Crystal  Case  Functional  Remark  Result
Cu(111) (clean surface)  reaction HfCl4 → HfCl3* + Cl* at a full inhibitor layer of diethyl disulfide (bound by Et2S2 → 2 C2H5S*; 2.7 per nm²), less one molecule per cell,, 1.48 nm² supercell  r²SCAN+rVV10  the inhibitors move aside, over an unknown barrier; the reference layer relaxed to a lower form  TS bond length of the reacting Hf–Cl pair 3.36 angstrom; TS bond length of the reacting Hf–Cu pair 3.01 angstrom; TS bond length of the reacting Cl–Cu pair 2.30 angstrom
W(110) with a (2×1) overlayer of 0.5 ML O in threefold hollow sites  reaction HfCl4 → HfCl3* + Cl* at a full inhibitor layer of aniline (bound by aniline → C6H6N* + ½ H2; 3.5 per nm²), 1.70 nm² supercell  r²SCAN+rVV10  -  TS bond length of the reacting Hf–Cl pair 3.04 angstrom; TS bond length of the reacting Hf–O pair 2.04 angstrom; TS bond length of the reacting Cl–W pair 2.53 angstrom
Ru(0001) (clean surface)  reaction HfCl4 → HfCl3* + Cl* at a full inhibitor layer of butyltrihydroxysilane (bound by Si(nBu)(OH)3 → SiC4H11O3* + ½ H2; 5.1 per nm²), less one molecule per cell,, 1.57 nm² supercell  r²SCAN+rVV10  the reference layer relaxed to a lower form  TS bond length of the reacting Hf–Cl pair 3.67 angstrom; TS bond length of the reacting Hf–Ru pair 4.56 angstrom; TS bond length of the reacting Cl–Ru pair 4.15 angstrom